Computed values

Crystal; Space group; System; Theory; Result
Ni2 Ti3 Zn3; #189; -; r2SCAN meta-GGA; cell volume per atom 14.3 Å^3/atom
Bi2 Br1 Cl1 O2; #129; -; r2SCAN meta-GGA; electronic dielectric permittivity ε_el (r2SCAN meta-GGA) 5.74
ordered Hg0.5Zn0.5S; #160; temperature: 300, mass of: Hg, mass: 114.8; Boltzmann equation in r2SCAN, with Hg's mass set to 114.8; "relative coherence contribution to the lattice thermal conductivity at 300 K (BTE, r2SCAN, one element's mass changed) 6.20 %; 4-phonon to total scattering rate ratio τ_4ph⁻¹/τ_tot⁻¹ for heat-carrying modes with one element's mass rescaled (phonon BTE, r2SCAN, 300 K) 34.1 %; Λ_50 at 300 K (phonon BTE, r2SCAN, mass of one element changed) 9.5 nm; r2SCAN phonon thermal conductivity in the a direction at 300 K from Boltzmann transport theory with one element's mass artificially altered 2.05 W/mK; κ_L along b at 300 K (r2SCAN, phonon BTE, modified mass for one element) 2.05 W/mK; κ_L along c at 300 K (r2SCAN BTE, mass of one atomic species changed) 1.46 W/mK"
B2 Fe5 Ni3 Y2; #183; -; r2SCAN meta-GGA; cell volume per atom 12.9 Å^3/atom